Simulation summary

BiCoLa3 (space group I4/mcm), (100) surface plane, 14.9 Å film
functional: hybrid DFT (HSE06)
WF: 2.21 eV